According to rVV10, HfZr₂S₃Te₃ (P1) has a volume of 27 A^3/atom.
According to DFT (r2SCAN), CoNi₂Pd₄Sb (P4/mmm) has a volume of 14 A^3/atom.